Computed values

Compound, Symmetry, System, Method, Remark, "Near-Fermi-level density of states (DOS, window half-width ≈ 0.4 eV) [states/eV per atom]"
Ti3Pd5, P4/mmm, -, vdW-DF2, -, 0.840
Ag2Al, Fmmm, -, WC, -, 0.237
Ca3Au4Sn, R-3m, "Pt-for-Au substitution (Pt_Au) (14-fold site), on 1 of 16 sublattice sites", DFT (r2SCAN), -, 0.376
Fr2RbSb, P6_3/mmc, -, DFT (PBEsol), -, 0.689
YbGa2Al2, I4/mmm, "neutral antisite Al on the Yb sublattice (Al_Yb), 25-site supercell", DFT (r2SCAN), doubtful, 0.987
Mg4Zn3, R-3, "Li-for-Mg substitution (Li_Mg) (next to 8 Mg and 6 Zn), on 1 of 16 sublattice sites", DFT (r2SCAN), -, 0.279
YIn7, Fm-3m, "Tl-for-In substitution (Tl_In) (next to 10 In and 2 Y), on 1 of 28 sublattice sites", r2SCAN+SOC, -, 0.464
MgLaAgIn, F-43m, -, rVV10, -, 0.442
CaYPd5Ge2, P4/mmm, "Al substituting for Ge, 1 in 8", DFT (PBEsol), -, 0.481
SrNi4SbAs2, P4/mmm, -, DFT (r2SCAN), -, 0.734
MgLa2Y, C2/m, "neutral La vacancy (V_La) (13-fold site), 32-site supercell", DFT-LDA, -, 1.259
GaAl5, P-6m2, "Sn substituting for Ga, 1 in 4", DFT (r2SCAN), -, 0.375